crystal & symmetry & functional & bulk modulus K [GPa] \\
\hline
HfTi2Nb3N6 & C2/m & PBEsol & 307 \\